Calculated properties

With rev-vdW-DF2, we obtain for chlorogermane [Cmc2_1] (P = 1 GPa) a volume of 14.5 Å³/atom.

With DFT-r2SCAN, we obtain for Au2 Cd1 Se4 Si1 [Pmn2_1] a mean electron mass of 0.50 m_e.

Calculations on Ca1 Sr4 Te5 [R-3m] (fixed Ba4CaTe5 cell) with evGW@r²SCAN yield a calculated smallest direct gap of 3.675 eV.

Calculations on Co1 Y3 Zn2 [P4/mmm] (P = 2 GPa) with DFT-r2SCAN (remark: doubtful: the average over energy may be far from the value at the Fermi level itself, and can even change the other way) yield a density of states within about 0.2 eV of the Fermi level of 0.631 states/eV per atom.